Calculated properties

| Formula | System | Functional | Remark | Segregation energy E_seg (zero: solute substituting in bulk Al3Sc, negative: bound) [eV] |
|---|---|---|---|---|
| sulfur substituted for aluminum at the symmetrical Σ11 (113)[1-10] tilt boundary in Al3Sc with the L1_2 structure | on an Al site at a distance of 1.4 Å from the grain boundary plane, 1 solute atom per 1.11 nm² of boundary | r2SCAN | not checked against measurements | -0.86 |